First-principles data

compound & case & method & remark & result \\
\hline
clean InAs(110) & etch step (*As)(*AsH)(*F)InF2 → the surface without it + InF3(g) (InF3 leaving; once the site has reacted with 3 HF), 1.57 nm² cell & HSE06-D3(BJ)//r2SCAN+rVV10 & not checked against measurements; it's only for a move to another site & reaction energy (to the adsorbed products, before desorption) 0.19 eV \\
reactant complex of the gas-phase silylation Cu(dmap)2 + SiHCl3 → Cu(SiCl3)(dmap) + Hdmap & doublet; Hdmap: 1-dimethylamino-2-propanol, dmap: 1-dimethylamino-2-propoxide & ωB97M-V//ωB97X-D3(BJ) & not checked against measurements & enthalpy at 298 K relative to the separated reactants -28.3 kJ/mol \\
the reaction chd* → cyclo[CH2CHCHCHCHCH]* + H* on Ru(0001) precovered with 1.9 chd per nm² & 1.59 nm² cell, chd: 1,3-cyclohexadiene & harmonic transition-state theory on r2SCAN+rVV10//rev-vdW-DF2 & the same calculation in rev-vdW-DF2 missed its lab check on clean surfaces' barriers; may be too fast, as any rise to the separated fragments isn't counted & log10 of the forward rate constant in s⁻¹ (200 °C) 12.5; log10 of the forward rate constant in s⁻¹ (300 °C) 12.7; log10 of the forward rate constant in s⁻¹ (400 °C) 12.7 \\
hydrogenated amorphous silicon, with 10% H (modelled as H12Si108) & reaction Si-H + HCl → Si-Cl + H2 of one molecule with one Si-H bond, at one 1.5 Å bond picked as typical, with the attacked Si bonded to H at 1.50, Si at 2.33, Si at 2.35 and Si at 2.48 Å, and the leaving H to 1 Si, before the molecule comes & r2SCAN+rVV10 & a learned potential made the glass & Bader charge of the attacked Si 0.65 e; Bader charge of the leaving H -0.62 e \\